Calculated properties

francium potassium yttrium bromide (Fr2KYBr6) (Fm-3m, #225) by GGA-PBEsol → formation energy -1.97 eV/atom
ordered Mo0.75W0.25O3 (Cm, #8) by r²SCAN (remark: doubtful) → electron effective mass 0.47 m_e
lithium copper nitride (LiCu2N2) (I4/mmm, #139) by PET-OMat-S (machine-learned potential) → formation energy 0.39 eV/atom
ordered BaZnGe0.5Sn0.5 (P-6m2, #187) by HSE → density of states within about 0.2 eV of the Fermi level 0.222 states/eV per atom
intermetallic MgCu2Al3 (P4/mmm, #123) by LDA → density of states within about 0.2 eV of the Fermi level 0.295 states/eV per atom
ZnAlAsTe (R3m, #160) by r²SCAN → hole mass (harmonic mean over directions) 0.252 m_e
TiSnPtS6 (R3), at 6 GPa by SCAN+rVV10 → calculated band gap 0.18 eV
RbNa2SbO4 (I-42m), +2% biaxial strain in the (001) plane by r2SCAN+D3(BJ) (remark: without LO-TO splitting) → highest zone-center phonon 714 cm-1
Cu2VTe2S2 (Cmm2, #35) by HSEsol → calculated band gap 0.00 eV
Na2CrOCl5 (Cm, #8) by GGA-PBEsol → volume 23.5 Å³/atom
Ga4Al2BSb7 (R3m, #160) by PET-OMAD-S (machine-learned potential) (remark: without LO-TO splitting) → highest zone-center phonon 537 cm-1
intermetallic ScZrIr2 (C2/m, #12) by N12 → density of states within about 0.4 eV of the Fermi level 0.621 states/eV per atom